* Hf4MoIr3 in No. 139: DFT-r2SCAN Hf–Ir nearest-neighbor distance 2.82 angstrom, Hf–Mo nearest-neighbor distance 2.83 angstrom
* In2Ga2Ge in No. 127: DFT-r2SCAN closest Ga–Ga contact distance 2.59 angstrom, Ga–Ge nearest-neighbor distance 2.66 angstrom, In–Ga nearest-neighbor distance 3.00 angstrom
* YPt4CuAl2 in R-3m: DFT-r2SCAN Pt–Cu nearest-neighbor distance 2.51 angstrom, Pt–Al nearest-neighbor distance 2.54 angstrom, Y–Pt nearest-neighbor distance 3.01 angstrom
* BaCa2LaPd in No. 123: DFT-r2SCAN La–Pd nearest-neighbor distance 2.81 angstrom, Ca–Pd nearest-neighbor distance 2.97 angstrom, Ba–Ca nearest-neighbor distance 4.09 angstrom
* RbCe2AgSe4 in Cmcm: r²SCAN+rVV10 Ag–Se nearest-neighbor distance 2.62 angstrom, Ce–Se nearest-neighbor distance 2.96 angstrom, Rb–Se nearest-neighbor distance 3.34 angstrom
* C10H14AuF3N5O2P in No. 2: r²SCAN+rVV10 Au–N nearest-neighbor distance 2.07 angstrom
* V2Cr4Si5 in No. 72: DFT-r2SCAN Cr–Si nearest-neighbor distance 2.30 angstrom, closest Cr–Cr contact distance 2.36 angstrom, closest Si–Si contact distance 2.36 angstrom, V–Si nearest-neighbor distance 2.48 angstrom
* Hf3NiAl3Ge2 in No. 189: DFT-r2SCAN Ni–Al nearest-neighbor distance 2.47 angstrom, Al–Ge nearest-neighbor distance 2.63 angstrom, Hf–Ni nearest-neighbor distance 2.63 angstrom
* Y6Rh2C in No. 14: DFT-r2SCAN Y–C nearest-neighbor distance 2.43 angstrom, Y–Rh nearest-neighbor distance 2.75 angstrom
* Li2CeFeH8 in No. 10: DFT-r2SCAN Fe–H nearest-neighbor distance 1.57 angstrom, Li–H nearest-neighbor distance 1.80 angstrom, Ce–H nearest-neighbor distance 2.44 angstrom
* Ba2CeO4 in I4/mmm: DFT-r2SCAN Ce–O nearest-neighbor distance 2.22 angstrom, Ba–O nearest-neighbor distance 2.51 angstrom
* TiPd2Cu in No. 59: DFT-r2SCAN Ti–Pd nearest-neighbor distance 2.62 angstrom, Pd–Cu nearest-neighbor distance 2.68 angstrom